{"compound": "Ba2F6OSn", "space_group": "No. 9", "method": "DFT (r2SCAN)", "electron Frohlich coupling": 4.75, "electron polaron binding [meV]": 200, "electron polaron mass [m_e]": 2.4, "hole Frohlich coupling": 13.7, "mean longitudinal polar phonon [meV]": 39}
{"compound": "X1-Nd2O5Si", "system": "600 K", "method": "DFT (r2SCAN)", "lattice thermal conductivity (a) [W/(m K)]": 2.0, "lattice thermal conductivity (b) [W/(m K)]": 1.7, "lattice thermal conductivity (c) [W/(m K)]": 2.1}
{"compound": "NaSm2IrO6", "space_group": "P21/c", "method": "DFT (r2SCAN)", "mean phonon frequency (Na) [cm-1]": 270, "mean phonon frequency (Sm) [cm-1]": 125, "mean phonon frequency (Ir) [cm-1]": 196, "mean phonon frequency (O) [cm-1]": 417}
{"compound": "beta-Ga2Se3", "method": "DFT (r2SCAN)", "percent change of axes for 1 percent of volume (a)": 0.30, "percent change of axes for 1 percent of volume (b)": 0.44, "percent change of axes for 1 percent of volume (c)": 0.23}